Computed values

A neutral Ga-on-P antisite (site 4 of 5) in Ga8P5Sb3 (Pm) (32-atom cell, from the pure elements) was studied in HSE06 hybrid DFT (remark: doubtful: it includes the strain energy of another functional's geometry), where its E_f equals 2.43 eV. Within GGA-PBEsol, the (11-20) surface of In3GaAsSb3 (R3m) (4.5 Å film) is found to have a calculated E_gap of 1.13 eV. Within HSE06+D3(BJ), SnSbSe₃ (R3̄) is found to have a threshold energy for strong absorption (10 per micrometer) of 1.555 eV, a reflectance at 589 nm of 39.77 %, a real refractive index (589 nm) of 4.165, an imaginary refractive index (589 nm) of 0.991, a real refractive index (193 nm) of 1.431 and an imaginary refractive index (193 nm) of 1.902. A sheet of P2S3 (Pmn21) (2 layers) was studied in HSE06+D3, where its IP equals 6.73 eV. Within r2SCAN meta-GGA, Eu substituting for Ga in rock-salt GaN (Fm-3m) (1 in 27) is found to have a calculated maximum bandgap in the neighbourhood of the Fermi energy of 0.754 eV and a calculated E_LUMO − E_HOMO of 0.000 eV. In experiments on undoped GaN (phase not stated), the band gap is 3.5 eV (300 K, direct, approximate). a (100)-oriented Ag₂CdGeS₄ surface (I4̄2m) (thickness t = 5.6 Å) was studied in r2SCAN meta-GGA, where its electron affinity equals 4.52 eV. Sb substituting for P (site 2 of 4) in InGa3P3As (Cm) (1 in 12) was studied in GGA-PBEsol (remark: doubtful: it relaxed to a cell whose proportions differ from the given one's by over 8%), where its substitution energy equals 0.82 eV. Within r2SCAN meta-GGA, Cᵢ× in Mg-Ni-Al compound MgNi₂Al (Fm3̄m) (relative to the pure elements, supercell of 32 atoms) is found to have an E_f of 2.20 eV. Within GGA-PBEsol, the Ti-Co-Ni compound TiCo₇Ni (Imm2) is found to have a DOS near E_F (about ±0.4 eV) of 1.171 states/eV per atom, an electron spin polarization in an energy window around E_F of -54.81 %, a maximum site-projected spin moment of 1.389 μ_B and an energy relative to the composition-weighted average of TiNi₈ and TiCo₈ in their I4/mmm forms of 8.058 meV per atom. Within HSE06 hybrid DFT, Va_P× (site 1 of 2) in potassium phosphide K₂P₃ (Fddd) (supercell of 40 atoms) (remark: doubtful) is found to have a calculated maximum bandgap in the neighbourhood of the Fermi energy of 0.863 eV. Within r2SCAN meta-GGA, Va_N× (site 2 of 7) in yttrium scandium indium nitride YSc₅InN₇ (Cm) (supercell of 28 atoms) is found to have a mean outward NN displacement Δr around the defect of 0.075 Å and a maximum atomic displacement in the host lattice of 0.166 Å. The (112̄0) surface of lithium titanium nitride Li₂TiN₂ (P3̄m1) (thickness t = 6.1 Å) was studied in HSE06 hybrid DFT, where its calculated lowest direct bandgap equals 2.745 eV.